DFT results

crystal & symmetry & functional & remark & magnetization M [μB per atom] \\
\hline
AuIn2PSe2 & I-4m2 & r2SCAN+rVV10 & - & 0.00 \\
tetragonal LuAg$_2$ & I4/mmm & GGA-PBEsol & - & 0.00 \\
monoclinic Sr$_3$W$_2$O$_9$ & C2/c & r2SCAN meta-GGA & - & 0.00 \\
orthorhombic Sr$_3$Ni$_3$Si$_7$ & Amm2 & r2SCAN meta-GGA & - & 0.00 \\
tetragonal Fe$_6$CoGa & P4/mmm & r2SCAN meta-GGA & - & 2.22 \\
PdAg6 & R-3m & r2SCAN meta-GGA & - & 0.00 \\
monoclinic Ta$_2$NbS$_6$ & C2/m & r2SCAN meta-GGA & the magnetic order is undecided & 0.00 \\
tetragonal Ba$_3$Sn$_2$ & P4/mbm & r2SCAN meta-GGA & the magnetic order is undecided & 0.09 \\
rhombohedral Sr$_3$Sc(BO$_3$)$_3$ & R$\bar{3}$ & r2SCAN meta-GGA & - & 0.00 \\
orthorhombic BaPr$_2$NiO$_5$ & Immm & r2SCAN meta-GGA & 4f moments left out & 0.00 \\
orthorhombic Cs$_2$CeO$_3$ & Cmc2$_1$ & HSE06+D3 & - & 0.00 \\
tetragonal Ti$_2$AuAl & I4/mmm & r2SCAN meta-GGA & - & 0.56 \\